Calculated properties

We ran HSE06 on a Hf atom (bonded to 5 O at 1.97 to 2.17 Å; 2.3 Å from the defect's centre; 1.2 Å into the monoclinic HfO2 from the interface) at an O vacancy (charge +2; 0.5 Å into the monoclinic HfO2 from the interface) in a stack of monoclinic HfO2(001) on amorphous SiO2 (remark: one small model of the interface; atoms move off their sites) and found that its IAO atomic charge of hafnium in the electronic ground state is 1.61 e.